DFT results

PBEsol run on Ta3NbAsN3 [Cm, #8] finished: DOS near E_F (about ±0.2 eV) = 0.073 states/eV per atom
PBEsol run on Cs2KAt3 [P-3m1, #164] finished: cell volume per atom = 54.8 Å³/atom
HSE06 run on fluorite TiO2 [Fm-3m] finished: E_f = -2.90 eV atom⁻¹; vs experiment: TiO2 (phase not stated): formation enthalpy -944.7 kJ/mol (from enthalpy of combustion of the metal)
TM run on Pd4PtAg4 [I4/mmm, #139] finished: cell volume per atom = 15.6 Å³/atom
PET-OMat-S (machine-learned potential) run on BaSn2Ge2 [I4/mmm] (remark: without LO-TO splitting) finished: highest phonon wavenumber at q = 0 (without LO–TO splitting) = 129 cm^-1
LDA+U run on CsNaMoCl6 [P312, #149] finished: net magnetic moment μ = 0.22 μB/atom
HISS run on MgBi2O4 [C2/m, #12] finished: computed bandgap = 3.68 eV
TM run on CaFeMnP2 [I-4m2] finished: E_f = -0.79 eV atom⁻¹
r2SCAN run on Zn2Al [Cmmm, #65] (remark: without LO-TO splitting) finished: highest phonon wavenumber at q = 0 (without LO–TO splitting) = 267 cm^-1
DD-RSH-CAM run on aluminum sulfide [P3m1, #156], constrained to the Al2Se3 lattice finished: computed direct band gap = 3.927 eV; vs experiment: unstrained Al2S3 (P61): band gap 4.1 eV
HSE06 run on PbCd3Te4 [Cm, #8] finished: lowest zone-center optical phonon frequency (negative if imaginary) = 18.73 cm^-1
r2SCAN run on Ba2MgMoO6 [Fm-3m, #225] finished: E_f = -2.94 eV atom⁻¹